DFT results

CoPt7 (space group Fm-3m, cubic) by DFT (r2SCAN) => mean phonon frequency (Co) 160 cm-1, mean phonon frequency (Pt) 121 cm-1